Computed values

At the r2SCAN+rVV10 level, the band of the O-H stretch of OH bonded to Hf (the highest in wavenumber of 3 such; one mode per cell) at the reacting site before the step Hf-O-H* + InMe3 → Hf-O-InMe2* + CH4 (earlier: HfCl4 binds at O-H and loses Cl as HCl, then H2O replaces the grafted group's Cl with OH, releasing HCl (three times)) on hydroxylated (101) face of α-cristobalite SiO$_2$ with 4.9 OH nm⁻² present as single silanols (supercell cross-section 1.6 nm²) (remark: not checked against measurements) shows a per-cell infrared absorption intensity for light polarized normal to the surface of 100 km/mol.